Computed values

crystal & space group & system & method & remark & result \\
\hline
amorphous In-Ga mixed oxide with a molar In-to-Ga ratio of 3:1 & - & O atom (bonded to 3 In and 1 Ga; 2.96 Å from the defect) at interstitial H (charge -1; as a hydroxyl; nearest metals Ga at 2.7 Å, Ga at 2.7 Å, In at 2.8 Å, In at 2.8 Å and Ga at 3.2 Å) & DFT-r2SCAN & not checked against measurements; a learned potential made the glass; metals trap two of the electrons, and in HSE06 such forms are almost never as stable as charge +1; includes a lasting rearrangement of the glass; without the cell's charged background, about 0.2 eV higher per unit of positive charge; with the core hole its sign may differ & initial-state contribution to the O 1s binding energy shift from the average over O atoms in the defect-free film -0.09 eV; O 1s BE shift (initial state only, same atom, defective minus pristine) -0.12 eV \\
bare monoclinic HfO2(-111) & - & N atom (bonded to H and 2 C, and to Hf of the surface) of intact adsorbed HNMe2, coverage 0.76 per nm² & r2SCAN ΔSCF on r2SCAN+rVV10 geometries & its lab check passed, but had no case like this & binding energy Eb of the nitrogen 1s level with respect to the vacuum level of the surface without adsorbates (calibrated to one measured line) 405.26 eV \\
monoclinic zirconia & P2₁/c & Al_{Zr}-Hᵢ pair, charge -1, spin 1/2, about C1 symmetry, nucleus: H with 1 O at 0.97 Å, part of the defect, 2.6 Å from the atom with the most spin & DD-PBE0 on HSE06 geometries & this charge is never the stable one & isotropic ¹H HFCC a_iso 2.83 MHz; ¹H anisotropic hyperfine constant b (A∥ = a + 2b) 2.16 MHz; net spin within the atom's Voronoi cell 0.009 electrons \\
amorphous In-Ga-Zn oxide (In:Ga:Zn = 10:1:1) & - & O atom (of those within 4 Å) whose 1s level changes most at an O vacancy (charge +2) & LAK ΔSCF on r2SCAN geometries & not checked against measurements; a learned potential made the glass; without the cell's charged background, about 0.2 eV higher per unit of positive charge; some sites aren't minima in HSE06; some sites include a lasting rearrangement of the glass & O 1s XPS binding-energy shift from the element's average in the defect-free film (mean over the 10 sites 4-fold coordinated by In) 0.29 eV \\
cubic yttrium oxide & - & F_{O} center, N↑ − N↓ equivalent to 1 μB at q = 0 and 0 μB at q = -1, higher-lying local minimum at q = 0 & DFT-r2SCAN & it has rearranged away from the named sites; such energies were too low in their lab check & vertical photoionization energy for electron emission from charge state -1 1.49 eV \\
amorphous In-Ga-Zn-O (In:Ga:Zn = 3:2:1) & - & In atom (neighbours O at 2.07, 2.11, 2.21, 2.21 and 2.29 Å; nearest metal Zn at 3.32 Å; 5.21 Å from the defect) at an O vacancy holding one H (charge 0; as H on metal; the missing O was bonded to 2 In, 1 Ga and 1 Zn; nearest metals Zn at 1.9 Å, Ga at 2.0 Å, In at 2.5 Å, In at 3.0 Å and In at 3.6 Å) & HSE06 on r2SCAN geometries & not checked against measurements; a learned potential made the glass; it may ionize in a larger cell; this method's Ga and In couplings were 30 to 70% too small in two measured radicals; the isotropic part lacks core polarization; this form is never the stable one in HSE06 & ¹¹⁵In isotropic hyperfine coupling constant 517 MHz; principal value of A(¹¹⁵In) with the smallest magnitude 510 MHz; ¹¹⁵In HFCC (intermediate-magnitude principal component) 510 MHz; ¹¹⁵In HFCC (largest-magnitude principal component) 531 MHz \\
Si-site Mn at the coincidence heterointerface of CoSi₂(111) and cubic (3C) SiC(111) with both surfaces terminated by Si & - & Si replaced by a solute atom 2.3 Å from the interface, coverage one solute per 1.10 nm², 9 and 13 surface cells matched, relative rotation 13.9°, SiC strained 1.5% and 1.5% & DFT-r2SCAN & not checked against measurements; an idealized interface, with no sites tried inside the SiC & ΔE_seg from a substitutional site in bulk CoSi₂ (negative = attractive) -0.52 eV \\
reaction CH* → C* + H* on Co/Si-terminated CoSi(100) precovered with 15.4 Si per nm² & - & cell cross-section 1.17 nm^2 & harmonic transition-state theory on r2SCAN+rVV10//rev-vdW-DF2 & the same calculation in rev-vdW-DF2 missed its lab check on clean surfaces' barriers; the surface itself rearranges; the layer rearranges into a higher form than its reference, and a lower one may exist; the slab's lower magnetic state isn't used & log10(k_rev/s⁻¹) at 300 °C, per site at unit coverages 0.6 \\
slab model of the antipolar orthorhombic Pbca Hf₀.₅Zr₀.₅O₂ (010) surface (free-standing, 6 cation layers) & - & clean film at a biaxial strain of +3%, Hf planes alternating with Zr planes, indexed to a 10.0 × 5.2 × 5.1 Å bulk cell & PBEsol on r2SCAN+rVV10 geometries & not checked against measurements; it may have no barrier to the lower form; only metastable & abs(E_vac(top face) − E_vac(bottom face)) 0.03 eV \\
VSi2 & P6222 & free-standing 0.61 nm diameter [0001] nanowire, 15 atoms per repeat, as V5Si10 & DFT-r2SCAN & - & fractional coordination loss 1 − ⟨Z⟩/Z_bulk of the ideal cut (neighbors within 2.99 Å) 41 %; undercoordinated atom fraction (as cut, before relaxation) 93 % \\
one extra Ge atom in porous carbon-doped silicon oxide (SiCOH) with two methyl groups for each three Si & - & charge state +2, EF at midgap, averaged over the lowest-energy site of each cell & PBEsol on r2SCAN geometries & not checked against measurements; the glass is a bond-switching model & E_sol (ref. bulk Ge) 4.40 eV; incorporation energy relative to an isolated Ge atom 0.25 eV \\
metal-ferroelectric-metal stack of (111)-oriented Pca2_1 Hf₀.₅Zr₀.₅O₂ and Ir(111) electrodes at zero bias & - & 6 cation planes thick, ordered alloy, fcc Ir strained to fit the film, abrupt single-domain model, polarization counted from cubic fluorite, with 1/2 F added for each outermost cation at its top interface, polarized away from the top interface & LDA on r2SCAN+rVV10 geometries & not checked against measurements & change in conduction band offset at the top electrode relative to the stoichiometric interface 0.20 eV \\
zinc-blende GaAs & F-43m & Ga on As's site next to Ga on As's site, charge +1, spin 1/2, about Cs symmetry & r2SCAN on HSE06 geometries & the ground state is unsure & total arsenic spin population 0.42 electrons; total gallium spin population 0.58 electrons \\
gaseous InMe2(OH2) & - & name: aquadimethylindium & G0W0@ωB97X-D3(BJ)//ωB97X-D3(BJ) & not checked against measurements & BE of occupied level 13 (levels counted from the highest, degeneracies grouped) 21.3 eV; BE of occupied level 14 (levels counted from the highest, degeneracies grouped) 23.4 eV; BE of occupied level 15 (levels counted from the highest, degeneracies grouped) 23.4 eV; BE of occupied level 16 (levels counted from the highest, degeneracies grouped) 33.4 eV \\
gas-phase oxidative addition Mo(CH2CHCH2)Cp(CO) + CH4 → MoH(CH2CHCH2)(CH3)Cp(CO) & - & - & ωB97X-D3(BJ) & the path may end in a higher isomer of the product & q_Hirshfeld(Mo) in the product 0.42 e \\
amorphous Si₃N₄ bearing 4.3 NH₂ groups and 4.3 NH groups per square nanometer & - & O atom (in a molecule with no bond to the surface; bonded to H and C; accepting an H bond from N, donating an H bond to N) of intact adsorbed EtOH, surface coverage 0.86 nm⁻² & r2SCAN ΔSCF on r2SCAN+rVV10 geometries & not checked against measurements; one small patch, and a learned potential made the glass; the surface is metastable, as it has a lower form & O 1s core-electron binding-energy shift with respect to O bonded to H and C in gaseous C2H5OH -2.37 eV; initial-state part of the O 1s shift (relative to O bonded to H and C in gaseous EtOH) -0.62 eV; final-state (screening) part of the O 1s shift (relative to O bonded to H and C in gaseous EtOH) -1.75 eV \\
the reaction Ir(cod)* + O* → Ir* + cyclo[CH(O)CH2CH2CHCHCH2CH2CH]* on Ir(100) & - & cod: 1,5-cyclooctadiene & rev-vdW-DF2 & this method puts whole depositions too far uphill & energy of reaction with all species adsorbed separately 1.00 eV \\
amorphous Ga-Zn mixed oxide with a molar Ga-to-Zn ratio of 1:1 & - & O atom (bonded to 3 Ga and 1 Zn at 1.83 to 2.20 Å), non-defective cell, melt-quench realization 6 & DFT-r2SCAN & such values missed their lab check; a learned potential made the glass & ¹⁷O NMR quadrupolar coupling parameter C_Q -3.10 MHz; electric field gradient asymmetry parameter 0.72 \\
zincblende zinc sulfide & - & Ni_{Zn} center, spin magnetic moments of 2 and 1 μB in charge states 0 and -1, respectively & DFT-HSE06 & such energies were too low in their lab check & vertical photoluminescence energy for electron capture at charge 0 0.81 eV; vertical photoionization energy for electron emission from charge state -1 1.32 eV; vertical PL energy, valence band hole captured by the defect at q = -1 2.06 eV; vertical photoionization energy for hole emission from charge state 0 2.57 eV \\
bare Cu2O(111) & - & C atom (in C11H19O2; bonded to O and 2 C; one of 2 alike) of reacted 2,2,6,6-tetramethyl-3,5-heptanedione (enol) (split into C11H19O2 (on Cu) and H (on O)), coverage 0.81 per nm² & HSE06 ΔSCF on r2SCAN+rVV10 geometries & its lab check passed, but had no case like this; another termination may be more stable; the surface is metastable, as it has a lower form; includes a rearrangement of the slab; other products may be lower; less sure, as electrons probably drifted into a level that the hole pulls down & binding energy Eb of the carbon 1s level with respect to the vacuum level of the surface without adsorbates (calibrated to one measured line) 291.90 eV \\
platinum & Fm3̄m & freestanding 1.13-nm-thick (111)-oriented thin film, 5 atomic layers thick, top surface covered by an ordered oxygen overlayer at 7.5 atoms nm⁻² & RPBE on rescaled PBEsol geometries & this method missed its lab check on elements' work functions & (Φ_top + Φ_bottom)/2 5.72 eV \\
amorphous In-Ga mixed oxide with a molar In-to-Ga ratio of 1:5 & - & Ga atom (bonded to 4 O at 1.84 to 1.92 Å), non-defective cell, melt-quench realization 5 & DFT-r2SCAN & such values missed their lab check; a learned potential made the glass & ⁷¹Ga NMR quadrupolar coupling parameter C_Q 20.1 MHz; electric field gradient asymmetry parameter 0.66 \\
isolated Al₂O₃(2̄01) slab of 6 cation layers built from the θ phase (C2/m) & - & Miller indices referred to a 11.8 × 2.9 × 5.6 Å cell, 2×1 surface cell, 2 H₂O adsorbed per 41 Å² cell on each surface & LDA on r2SCAN+rVV10 geometries & not checked against measurements & ΔE vs. bulk α phase (R3̄c) + free H₂O at 0 K 92.0 meV per cation; polymorph energy difference, parent bulk minus α (corundum, R3̄c) 127.8 meV per cation \\
6-atom Fe nanocluster on a bare rutile TiO₂(110) support & - & adsorbed without reacting with the surface & rev-vdW-DF2 & the same calculation in r2SCAN+rVV10 missed its lab check; depends on the slab's thickness; the flat form isn't level & energy difference between heaped or upright and flat-lying structures (former minus latter) -0.32 eV \\
Zn at the Ga site near the Si₃N₄-on-GaN polar-face interfaces & - & at a depth of 3.5 Å in GaN, measured from interface 1 between its Ga face (0001) and Si₃N₄ & TASK & one site in one model; shallow levels aren't counted & most stable defect charge state with the Fermi energy at the valence-band maximum of GaN 0.00 e; thermodynamically stable charge state at EF = E_CBM in GaN -1 e \\
reaction CHCCHO* + O* → CHCCO* + OH* on the Rh(100) surface & - & - & harmonic transition-state theory on rev-vdW-DF2 & this method missed its lab check on barriers & log10 of the forward reaction rate per site in s⁻¹ at unit coverages and 200 °C 2.1; log10 of the forward reaction rate per site in s⁻¹ at unit coverages and 300 °C 4.1; log10 of the forward reaction rate per site in s⁻¹ at unit coverages and 400 °C 5.6; log10(k_rev/s⁻¹) at 300 °C, per site at unit coverages 3.0 \\
NH-terminated TiN(111) (1 ML of NH on the sites of the next N layer) & - & O atom (bonded to C and Hf; accepting an H bond from N; one of 4 alike) of intact adsorbed Hf(OMe)4, surface coverage 1.08 nm⁻² & r2SCAN on r2SCAN+rVV10 geometries & an idealized termination & initial-state Bader charge of O (no core hole) -1.22 e; spread of the O 1s initial-state shifts across like atoms (highest minus lowest) 0.07 eV \\
amorphous In-Zn mixed oxide with a molar In-to-Zn ratio of 1:5 & - & In atom (with a share of the trapped electrons; neighbours O at 2.19, 2.22, 2.23 and 2.23 Å; nearest metal Zn at 3.05 Å; 2.12 Å from the defect) at an O vacancy (charge 0; the missing O was bonded to 1 In and 3 Zn; nearest metals In at 2.1 Å, Zn at 2.2 Å, Zn at 2.5 Å, Zn at 2.7 Å and Zn at 3.1 Å) & DFT-r2SCAN & a learned potential made the glass; it may ionize in a larger cell & excess s-electron population in the atomic sphere over that of the same atom in the absence of the defect 0.15 \\
Ga–Sb bond cleavage in Ga(OH)₂(H₂O)-SbH₂ (a cluster model of GaSb) by HF in aqueous solution & - & 3 extra explicit H2O, [etchant] = 1 M, incoming ligand coordinates to the metal first & ωB97M-V/SMD//B3LYP-D4 & this method missed its lab check; includes the metal's uptake of water; the metal may hold too few waters & Gibbs energy of the second intermediate relative to the separated reactants (with the bond broken and a new group other than water on the metal, 25 °C) 52.7 kJ/mol; ΔG(separated reactants → H-transfer TS3) at 25 °C 70.5 kJ/mol \\
C on O's site with added H near the interface of amorphous SiO2 on amorphous InGaZnO4 (model 2) & - & 3.7 Å into the amorphous InGaZnO4 from interface 1 & DFT-HSE06 & one site in one model; this method missed its lab check & C1̄3 A_iso for the atom with the most unpaired spin in the 0 charge state 63.3 MHz \\
one S atom on free-standing monolayer 1H-MoS2 with O in place of one S of the upper face & - & - & HSE06-D3(BJ) on r2SCAN+rVV10 geometries & barely checked against measurements; a lower state that displaces an atom of the sheet isn't counted & adsorption energy at the most favorable site (isolated-atom reference, positive if exothermic) 2.06 eV; energy of the deepest site relative to adsorption on the pristine sheet 0.02 eV \\
trinickel aluminide & Pm3̄m & I at a vacancy trap on the Al sublattice, I in 12-fold Ni coordination & RPBE on rescaled r2SCAN geometries & not checked against measurements; run without spin, though r2SCAN would give the crystal moments; the lowest interstitial has a host atom off its site, which may take a high barrier to reach; in the undisturbed crystal it would dissolve less, bind to vacancies much more strongly and perhaps move faster; the small cell strains the interstitial, raising its energy & Eb of interstitial I to the vacancy (no ZPE, Eb > 0 for attraction) 5.77 eV; trapping energy of interstitial iodine at the vacancy (positive if trapping is favourable, including r2SCAN zero-point energy) 5.77 eV \\